According to PBEsol, tetragonal TiNb2CN2 (space group I4/mmm, no. 139) has a lowest optical-branch frequency at the BZ center (negative for an imaginary mode) of 137.7 cm⁻¹.
According to GAM, In2PAs (space group P21/m) has a lowest optical-branch frequency at the BZ center (negative for an imaginary mode) of 43.07 cm⁻¹.
According to PET-OMat-S+D3(BJ) (machine-learned potential), orthorhombic Sb2Se3 (-1% biaxial strain in the (100) plane) has a lowest optical-branch frequency at the BZ center (negative for an imaginary mode) of 20.84 cm⁻¹.
According to PBEsol, orthorhombic NaBO2 (space group Cmc21, no. 36) (+1.5% uniaxial strain along [010]) has a lowest optical-branch frequency at the BZ center (negative for an imaginary mode) of 60.71 cm⁻¹.
According to HISS, orthorhombic Rh2Re (space group Immm, no. 71) has a lowest optical-branch frequency at the BZ center (negative for an imaginary mode) of 132.5 cm⁻¹.
At the r2SCAN level, AlBNP (space group P3m1) shows a lowest optical-branch frequency at the BZ center (negative for an imaginary mode) of 193.4 cm⁻¹, a directionally averaged lattice thermal conductivity κ_L at 300 K of 207.4 W/(m K), a lattice thermal conductivity κ_⊥ (normal to c) at 300 K of 242.5 W/(m K), a lattice thermal conductivity κ_L along c at 300 K of 137.4 W/(m K) and an average lattice thermal conductivity of the isotopically pure crystal at 300 K of 212.8 W/(m K).
At the PBEsol level, trigonal LuY2LaO6 (space group P3m1, no. 156) (-1.5% biaxial strain in the (0001) plane) shows a lowest optical-branch frequency at the BZ center (negative for an imaginary mode) of 66.95 cm⁻¹, an orientationally averaged electronic relative permittivity ε_r,∞ of 4.660, a long-wavelength index of refraction (isotropic average) of 2.159 and an extraordinary minus ordinary refractive index of -0.046.
According to PBEsol, PtCdAgZn (space group P4mm) has a lowest optical-branch frequency at the BZ center (negative for an imaginary mode) of 61.51 cm⁻¹, a phonon resistivity ρ_ph perpendicular to c at T = 300 K of 7.268 μΩ-cm, a c-axis electron-phonon resistivity at 300 K of 6.868 μΩ-cm, a total EPC strength λ of 0.289 and an electron mean free path at 300 K of 16.18 nm.
At the PET-OMAD-S (machine-learned potential) level, TlSe-type GaInTe2 shows a lowest optical-branch frequency at the BZ center (negative for an imaginary mode) of -25.97 cm⁻¹.
According to SevenNet-0 (machine-learned potential), FeP4 (space group C2221) has a lowest optical-branch frequency at the BZ center (negative for an imaginary mode) of 88.28 cm⁻¹.
According to PET-OMat-S (machine-learned potential), ZrAgSn (space group F-43m) has a lowest optical-branch frequency at the BZ center (negative for an imaginary mode) of 144.4 cm⁻¹.
At the PET-OMat-S (machine-learned potential) level, tetragonal PbBa4Te5 (space group I4/mmm, no. 139) shows a lowest optical-branch frequency at the BZ center (negative for an imaginary mode) of -58.48 cm⁻¹.
According to PBEsol, monoclinic InAlHg4Sr2Si2 (space group C2, no. 5) has a lowest optical-branch frequency at the BZ center (negative for an imaginary mode) of 28.55 cm⁻¹.
According to PBEsol, monoclinic FeMn2CrTi2 (space group C2/m, no. 12) (on the lattice of Zr2CrMn2Fe) (remark: doubtful) has a lowest optical-branch frequency at the BZ center (negative for an imaginary mode) of 162.3 cm⁻¹.
At the SevenNet-l3i5 (machine-learned potential) level, cubic AlNiSb (space group F-43m, no. 216) shows a lowest optical-branch frequency at the BZ center (negative for an imaginary mode) of 178.7 cm⁻¹.
According to SevenNet-0 (machine-learned potential), InGa3P2Sb2 (space group Amm2) (on the lattice of InGa3P2As2) has a lowest optical-branch frequency at the BZ center (negative for an imaginary mode) of 29.37 cm⁻¹.
At the PBEsol level, orthorhombic Zn2CuGe (space group Pmm2, no. 25) shows a lowest optical-branch frequency at the BZ center (negative for an imaginary mode) of 56.92 cm⁻¹.
At the r2SCAN level, rhombohedral Sc4Ca3O9 (space group R3, no. 146) (on the lattice of Sr3Sc4O9) shows a lowest optical-branch frequency at the BZ center (negative for an imaginary mode) of 81.21 cm⁻¹, an orientationally averaged electronic relative permittivity ε_r,∞ of 3.941, a long-wavelength index of refraction (isotropic average) of 1.985 and an extraordinary minus ordinary refractive index of 0.016.
At the MACE-MPA-0 (machine-learned potential) level, NiAs-type CrTe (space group P63/mmc) shows a lowest optical-branch frequency at the BZ center (negative for an imaginary mode) of 98.30 cm⁻¹.
At the HSE06+D3(BJ) level, rhombohedral LaBr2 (space group R3m, no. 160) (-1.2% biaxial strain in the (0001) plane) shows a lowest optical-branch frequency at the BZ center (negative for an imaginary mode) of 76.13 cm⁻¹.
At the PET-OMAD-S (machine-learned potential) level, CaRh3Ga2 (space group P6/mmm) shows a lowest optical-branch frequency at the BZ center (negative for an imaginary mode) of 59.94 cm⁻¹.
According to PET-OMat-S (machine-learned potential), tetragonal AgNiCo (space group I4mm, no. 107) has a lowest optical-branch frequency at the BZ center (negative for an imaginary mode) of 111.8 cm⁻¹.
At the r2SCAN level, rhombohedral B5Bi2As2Sb (space group R3m, no. 160) shows a lowest optical-branch frequency at the BZ center (negative for an imaginary mode) of 51.76 cm⁻¹.
At the PET-OMAD-S (machine-learned potential) level, orthorhombic AlAuTi (space group Immm, no. 71) shows a lowest optical-branch frequency at the BZ center (negative for an imaginary mode) of 66.81 cm⁻¹.
At the CHGNet 0.3.0 (machine-learned potential) level, tetragonal Lu2SrS2H4 (space group I4/mmm, no. 139) (+1% uniaxial strain along [100], other dimensions held) shows a lowest optical-branch frequency at the BZ center (negative for an imaginary mode) of -127.0 cm⁻¹.
At the PET-OMat-S (machine-learned potential) level, tetragonal Al2NiPtCo2 (space group P4mm, no. 99) shows a lowest optical-branch frequency at the BZ center (negative for an imaginary mode) of 105.8 cm⁻¹.
At the PBEsol level, rhombohedral GaB4P5 (space group R3m, no. 160) shows a lowest optical-branch frequency at the BZ center (negative for an imaginary mode) of 83.62 cm⁻¹.
According to PBEsol, orthorhombic VWTa2C4 (space group Amm2, no. 38) has a lowest optical-branch frequency at the BZ center (negative for an imaginary mode) of 120.7 cm⁻¹, a total EPC strength λ of 0.969 and an electron mean free path at 300 K of 1.854 nm.
At the PBEsol level, tetragonal Ni3PtGe2 (space group P4mm, no. 99) shows a lowest optical-branch frequency at the BZ center (negative for an imaginary mode) of 76.39 cm⁻¹.
According to PBEsol, rhombohedral KICl2 (space group R-3m, no. 166) (on the lattice of RbICl2) has a lowest optical-branch frequency at the BZ center (negative for an imaginary mode) of 16.21 cm⁻¹.
According to PBEsol, cubic AuRb2Cl (space group Fm-3m, no. 225) has a lowest optical-branch frequency at the BZ center (negative for an imaginary mode) of 62.96 cm⁻¹, an orientationally averaged electronic relative permittivity ε_r,∞ of 3.672, a long-wavelength index of refraction (isotropic average) of 1.916 and an extraordinary minus ordinary refractive index of 0.000.
At the rVV10 level, trigonal Al2Cd2S2Se3 (space group P-3m1, no. 164) (on the lattice of Mg2Al2S2Se3) shows a lowest optical-branch frequency at the BZ center (negative for an imaginary mode) of 37.41 cm⁻¹.